Computed values

* Sc₅Ir₄Ga (space group P4/mmm): r²SCAN bulk modulus 149 GPa
* Ca₂ScPt₄Ge₃ (space group P4̄m2): r²SCAN bulk modulus 106 GPa
* ordered Mg₀.₂₅Hg₀.₂₅Zn₀.₅S (space group I4̄2m): r²SCAN bulk modulus 68 GPa
* BaMg₆In₆ (space group Immm): r²SCAN bulk modulus 41 GPa
* Pt₅Zn₂Ge (space group Pbam): r²SCAN bulk modulus 211 GPa
* Nb2Fe3Ga (space group P63/mmc): r²SCAN bulk modulus 164 GPa
* Ir₃B₂ (space group Fdd2): r²SCAN bulk modulus 295 GPa
* MgAg₃Zn₃ (space group P6₃/m): r²SCAN bulk modulus 92 GPa
* Ti₃Fe₂Pd (space group P4/mmm): r²SCAN bulk modulus 141 GPa
* Ca4PtGa3 (space group Pmm2): r²SCAN bulk modulus 43 GPa
* La₃Ni (space group Pnma): r²SCAN bulk modulus 24 GPa
* Y₅PtTe₄ (space group I4/mmm): r2SCAN+rVV10 bulk modulus 69 GPa
* Nb₅Mo₄Pt (space group P4/mmm): r²SCAN bulk modulus 225 GPa
* Cd₃BeS₄ (space group I4̄2m): r²SCAN bulk modulus 68 GPa
* Nb2RhZn (space group Pmmm): r²SCAN bulk modulus 192 GPa
* TcP3 (space group Pnma): r²SCAN bulk modulus 169 GPa
* Ti₆TaBi (space group Amm2): r²SCAN bulk modulus 111 GPa
* SrSn(PO₄)₂ (space group C2/m): r²SCAN bulk modulus 74 GPa
* GdFe₄Al₈ (space group I4/mmm): r²SCAN bulk modulus 118 GPa
* CsGaH4 (space group Pnma): r²SCAN bulk modulus 9 GPa
* SrPdGaSn (space group R3m): r²SCAN bulk modulus 60 GPa
* Pt₅Te₄ (space group P2₁/c): r²SCAN bulk modulus 124 GPa
* Y₃Pd₃Al (space group Cmcm): r²SCAN bulk modulus 93 GPa
* Ca₂Pd₇ZnP₃ (space group I4̄m2): r²SCAN bulk modulus 129 GPa